DFT results

According to PBEsol, Si at the Σ3 (111)[1-10] STGB of Mo (bcc) (solute coverage 1.45 atoms/nm²) (remark: the same calculation in r2SCAN missed its lab check) has a segregation energy from its most stable site in bulk Mo (negative if bound) (most stable site) of -0.81 eV.